Calculated properties

With LDA, we obtain for polar orthorhombic (Pca21) Hf0.5Zr0.5O2 with La on 6.25% of the cation sites and compensating vacancies on 1.56% of the O sites (uniform switching with polar-spacer interchange, (001) film, ε_biax = +1%, one quasirandom Hf15Zr15La2O63 cell) (remark: not checked against measurements) a ferroelectric switching barrier of 40.0 meV per formula unit, a total energy change on polarization reversal with the dopant configuration frozen of 22.9 meV per formula unit and a c-axis spontaneous polarization, half the polarization change on switching of 41.7 μC cm⁻².
With r2SCAN+rVV10, we obtain for wurtzite-structure AlN containing 12.5 at.% zinc and 12.5 at.% hafnium relative to total cations (stress-free, single Al36Zn6Hf6N48 special quasirandom structure, lowest-barrier path found without constraints for polarization reversal in 48 formula units) (remark: not checked against measurements) a ferroelectric switching barrier of 70.7 meV per formula unit.
Calculations on polar orthorhombic (Pca21) ZrO2 with Sr on 6.25% of the cation sites and compensating vacancies on 3.12% of the O sites (stress-free, single Zr30Sr2O62 special quasirandom structure, lowest-barrier path found without constraints for polarization reversal in 32 formula units) with LDA (remark: not checked against measurements) yield a ferroelectric switching barrier of 22.9 meV per formula unit.
Calculations on the polar Pca2₁ phase of ZrO2 with 12.5 cat.% Ti (stress-free, one Zr28Ti4O64 SQS, homogeneous ferroelectric reversal, oxygen shifting across the cation planes via the Pbcm phase) with PBEsol (remark: not checked against measurements) yield a ferroelectric switching barrier of 104.0 meV per formula unit, a total energy change on polarization reversal with the dopant configuration frozen of -0.1 meV per formula unit and a c-axis spontaneous polarization, half the polarization change on switching of 69.3 μC cm⁻².